Calculated properties

crystal  space group  case  functional  remark  energy of substitution [eV]
Hf2Ti2Al3  Cmmm  Na substituting for Hf, 1 in 8  r2SCAN+D3(BJ)-ATM  -  3.12
FeAsO4  C2  Mn substituting for Fe, 1 in 4  HSE06 hybrid DFT  doubtful: it includes the strain energy of another functional's geometry  0.23
FeMnCaSi₂  I4̄m2  Pt-on-Fe substitution, 1 out of 5  HSE06 hybrid DFT  doubtful: it includes the strain energy of another functional's geometry  -2.70
PdTiGe  P31m  Ru-on-Pd substitution, 1 out of 9  r2SCAN+SOC  doubtful: it includes the strain energy of another functional's geometry  0.22
titanium nitride (TiN)  -  Lu-on-Ti substitution, 1 out of 16  HSE06 hybrid DFT  -  0.84
In₆NP₃As₂  Pm  Pb-on-In substitution (site 2 of 6), 1 out of 12  r2SCAN meta-GGA  -  1.22
Al₂PtCo₂IrMn₂  P4̄m2  Cu-on-Ir substitution, 1 out of 4  GGA-PBEsol  -  1.28
SrPtZn  P63/mmc  In substituting for Zn, 1 in 8  PET-MAD-S 1.6 (machine-learned potential)  -  0.15
L12 Fe₃Ge  -  Cu-on-Ge substitution, 1 out of 8  SevenNet-0 (machine-learned potential)  -  1.11
ordered ZnS₀.₂₅Se₀.₂₅Te₀.₅  R3m  Al-on-Zn substitution (next to 3 S and 1 Te), 1 out of 16  r2SCAN meta-GGA  doubtful  1.01
RhY₄  I4̄2d  Pd-on-Rh substitution, 1 out of 6  MACE-MPA-0 (machine-learned potential)  -  0.37
φ-AgIn2  I4/mcm  As substituting for In, 1 in 16  DFT-LDA  doubtful: it includes the strain energy of another functional's geometry  0.32